Computed values

short-circuited W(110)/Hf0.5Zr0.5O2(001)/W(110) capacitor with a polar Pca2_1 film, 8 cation planes thick, ordered alloy, bcc W strained to fit the film, abrupt single-domain model, polarization counted from cubic fluorite, with 1/2 N added for each outermost cation at its top interface, at the top electrode
functional: PBEsol on r2SCAN+rVV10 geometries
remark: the same calculation in r2SCAN+rVV10 missed its lab check; includes any change in the interface's bonding
switching-induced shift of the electron injection barrier (P away from minus toward the electrode): -0.05 eV